First-principles data

We ran r²SCAN with HSE06 band edges on a substitutional sulfur impurity in diamond cubic silicon and found that its transition level above valence band (+2/+1) is 0.41 eV, its transition level below conduction band (+2/+1) is 0.73 eV, its transition level above valence band (+1/0) is 0.83 eV and its transition level below conduction band (+1/0) is 0.31 eV. In the lab, Si (Fd-3m) shows a defect level below the conduction band of 0.61 eV (for S, double donor, singly ionized state, isolated substitutional), a defect level below the conduction band of 613.5 meV (for S, double donor, +/2+, isolated, ground state 1s(A1)), a defect level below the conduction band of 0.29 eV (for S, donor, substitutional) and a defect level below the conduction band of 0.61 eV (single crystal, for S, donor, singly ionized S center, infrared absorption).